First-principles data

Crystal, Symmetry, System, Method, Remark, Result
triclinic CoFeBa6C8, "P-1, no. 2", -, PBEsol, -, density of states within about 0.4 eV of the Fermi energy 0.475 states/eV per atom; spin polarization near E_F -26.39 %; Γ-point frequency of the computational cell's topmost phonon branch 1629 cm^-1; largest single-site spin moment (m_max) 1.293 Bohr magnetons; ΔE_mix vs. C2/m Ba3CoC4 and C2/m Ba3FeC4 1.067 meV atom⁻¹
D022 Pd3Nb, -, "Sn-for-Pd substitution (Sn_Pd) (site 1 of 2), 1 in 27", PBEsol, -, density of states within about 0.4 eV of the Fermi energy 0.502 states/eV per atom
HfIrGe, Pnma, "neutral Ir vacancy, 24-atom cell", r2SCAN, -, density of states within about 0.4 eV of the Fermi energy 0.484 states/eV per atom
hexagonal RuBaO3, "P63mc, no. 186", "F-for-O substitution (F_O), 5.56% F", HSE06, doubtful: the cell isn't fully relaxed, density of states within about 0.4 eV of the Fermi energy 0.188 states/eV per atom
tetragonal Al8AgY2, "P4/mmm, no. 123", -, optB88-vdW, -, density of states within about 0.4 eV of the Fermi energy 0.351 states/eV per atom
ScZr4TiSi4, P4/m, -, vdW-DF2, -, density of states within about 0.4 eV of the Fermi energy 0.846 states/eV per atom
Pd14CuBi, Amm2, -, MS-PBEl, -, density of states within about 0.4 eV of the Fermi energy 1.308 states/eV per atom
tetragonal NiCo2Fe13, "P4/mmm, no. 123", "Mn-for-Co substitution (Mn_Co) (site 1 of 2), 1 in 4", PBEsol, -, density of states within about 0.4 eV of the Fermi energy 0.979 states/eV per atom; spin polarization near E_F 5.54 %; total spin moment m_s of the cell 67.22 Bohr magnetons; largest single-site spin moment (m_max) 2.476 Bohr magnetons
mitrofanovite Pt3Te4, "R-3m, no. 166", -, OFR2, -, density of states within about 0.4 eV of the Fermi energy 0.334 states/eV per atom
hexagonal Al3CoSc2, "P63/mmc, no. 194", "Ni-for-Co substitution (Ni_Co), 16.7% Ni", HSE12s, -, density of states within about 0.4 eV of the Fermi energy 0.444 states/eV per atom
tetragonal Ga3NiRh2, "P4/mmm, no. 123", "Zn-for-Ga substitution (Zn_Ga) (14-fold site), 1 in 12", PBEsol, -, density of states within about 0.4 eV of the Fermi energy 0.435 states/eV per atom
tetragonal InIr2Ti2, "P4/mbm, no. 127", "neutral Ti vacancy (V_Ti), 30-atom cell", TM, -, density of states within about 0.4 eV of the Fermi energy 0.706 states/eV per atom
Nb3In, Pm-3n, "Pb substituting for In, 1 in 8", MS2, -, density of states within about 0.4 eV of the Fermi energy 1.268 states/eV per atom
monoclinic NiCo2FeB4, "Pm, no. 6", "Ru-for-Fe substitution (Ru_Fe), 1 in 4", r2SCAN, -, density of states within about 0.4 eV of the Fermi energy 0.353 states/eV per atom
orthorhombic WTi3Si8, "C222, no. 21", -, revTPSS, -, density of states within about 0.4 eV of the Fermi energy 0.338 states/eV per atom
Ta4Nb5, P-3m1, "Pb substituting for Ta (next to 8 Nb), 1 in 16", r2SCAN+rVV10, -, density of states within about 0.4 eV of the Fermi energy 1.203 states/eV per atom